## Ni3Co3Te2O16 (Cm)
r2SCAN+U results
5p-projected electron count per Te site in the occupied bands: 1.2
barycentre of the filled part of the Te 5p band referenced to the Fermi energy: -6.44 eV
2p-projected electron count per O site in the occupied bands: 4.9
barycentre of the filled part of the O 2p band referenced to the Fermi energy: -3.63 eV

## Pd9Mn2V (No. 123)
r²SCAN results
magnetic polarization J: 0.52 T
degree of spin polarisation at the Fermi energy: -40 %